Simulation summary

crystal & symmetry & case & experiment & functional & remark & result \\
\hline
AlPt2Mg & I4/mmm & neutral vacancy on the Al sublattice, 32-atom supercell & - & HSE06 & - & average DOS within approximately ±0.4 eV of the Fermi level 0.177 states/eV per atom \\
InGa3Al2As6 & P1 & neutral Li interstitial, 36-atom cell & - & r²SCAN & - & largest host-atom relaxation distance 0.101 Å \\
InPt5 & C2/m & (1 0 0)-oriented surface, film thickness 9.2 Å & - & vdW-DF-cx & doubtful: it includes the strain energy of another functional's geometry & surface energy 1.77 J/m^2 \\
NiV & P4/mmm & (1 1 0)-oriented surface, film thickness 10.6 Å & - & optB86b-vdW & - & E_vac − E_F 4.49 eV \\
Pd3Pt5 & R-3m & Ni replacing Pd, sublattice concentration 1/12 & - & HSE06 & doubtful & M_tot per cell 17.23 μB \\
CdO (cadmium oxide) & P6_3/m & - & CdO (Fm-3m): optical gap = 2.1 eV (mostly optical data, may exceed electronic gap) & HSE06 & - & calculated electronic band gap 1.49 eV \\
CdCN2 & R-3m & Mn substituting for Cd, 25% Mn & - & PBEsol+DMFT & - & highest long-lived on-site d-electron moment in the paramagnetic (PM) phase 4.803 μB; largest instantaneous d-shell magnetic moment 4.824 μB \\
Ag3BaSb2 & C2/m & (1 0 0)-oriented surface, film thickness 7.9 Å & - & SCAN+rVV10 & - & E_vac − E_F 3.57 eV \\
Ba2CN2Br2 & C2/m & (0 1 0)-oriented surface, film thickness 4.6 Å & - & HSEsol & - & calculated electronic band gap 4.14 eV \\
Cr2CaO6 & C2/m & - & - & PBEsol & - & net magnetic moment μ 0.22 μB/atom \\
Zn4SSe2Te & R3m & As replacing S, sublattice concentration 1/4 & - & r2SCAN+D3(BJ) & doubtful & M_tot per cell 0.481 μB; largest single-site spin moment (m_max) 0.049 μB \\
AlNbO4 (aluminum niobate) & P2/c & Mg replacing Al, sublattice concentration 1/8 & - & HSEsol & doubtful: the k-mesh, or the interpolation on it, may be too coarse & calculated largest energy gap near the Fermi level 4.633 eV; M_tot per cell 0.255 μB; largest single-site spin moment (m_max) 0.029 μB \\